A 2D slab of bismuth tellurium iodide (+0.75% in-plane biaxial strain) was studied in HSE06@PBE (remark: doubtful), where its electron affinity (EA) equals 4.05 eV.

Within PBE, AlTaO4 in Pbcn (-2% uniaxial strain along [010]) is found to have a harmonic average of the effective mass of holes over crystal directions of 1.488 m₀.

SnMgO2 in P4mm (at 8 GPa) was studied in RPBE+D3, where its computed Eg equals 0.62 eV.

Within rigid-ion Morse (force field), ordered Zn2Ge0.5Si0.5O4 in I-4 (uniaxial [001] strain of +1.5%) is found to have a cell volume per atom of 11.7 Å³/atom.

ScTaFeCo in P4mm was studied in PET-OMat-S (machine-learned potential), where its ΔEf equals -0.25 eV/atom.

Experimentally, Bi (R-3m) at ambient pressure has a smallest direct gap of 0.01 eV (0 K, L-point gap of a semimetal, indirect band overlap). Within LDA, rhombohedral elemental bismuth (at 3 GPa) is found to have a computed Eg of 0.00 eV.

ZrSnHf2Si2O12 in C2 (-3% uniaxial strain along [010], other dimensions held) was studied in LDA (remark: doubtful), where its harmonic average of the effective mass of holes over crystal directions equals 3.485 m₀.

TaVN2 in P-6m2 was studied in r2SCAN, where its cell volume per atom equals 9.8 Å³/atom.

Within mBJ, GeSi2 in P3m1 (biaxially strained by -1.6% in the (11-20) plane) is found to have a computed Eg of 0.93 eV.

Within MACE-MPA-0 (machine-learned potential), Na4MgAu in I422 (biaxially strained by +1.5% in the (110) plane) is found to have a strain energy per atom of 1.492 meV/atom and an average in-plane stress (tensile positive) of 0.533 GPa.

Within MACE-MPA-0 (machine-learned potential), ordered PbSn0.5Ge0.5S3 in Amm2 (remark: doubtful: it relaxed to a cell whose proportions differ from the given one's by over 8%) is found to have a bulk modulus B0 of 14 GPa.

MgSi2 in R-3m (uniaxial [0001] strain of -0.8%) was studied in PBEsol, where its average lateral strain equals 0.137 %.